Computed values

Crystal, Space group, Theory, Result
Mn2NbV3O12, P1, r2SCAN+U, "K/G 1.97; longitudinal speed of sound 6.07 km/s; sound velocity v_T (shear mode) 3.34 km/s; average elastic wave velocity v_m 3.72 km/s; Θ_D 489 K; κ_L,min 1.4 W/(m·K)"
Sc2Ti4Ga3N3, C2/c, r2SCAN, volume 13.7 Å^3/atom
Ag1 Co6 P4, "P-6m2, no. 187", r2SCAN, d ln μ/d ln V of the magnetic moment μ 3.81; modulus of hydrostatic compression 218 GPa
C3F4, Pbcn, r2SCAN+rVV10 shifted to the HSE06 gap, "photon energy at which the direct absorption coefficient reaches 1 μm⁻¹ 7.64 eV; calculated absorption edge offset above E_g 0.99 eV; photon energy at which the direct absorption coefficient reaches 10 μm⁻¹ 7.93 eV; absorption coefficient at 589 nm from direct transitions 0.00 per μm; ideal solar cell efficiency η (thickness L = 0.5 μm, direct absorption) 0.0 %"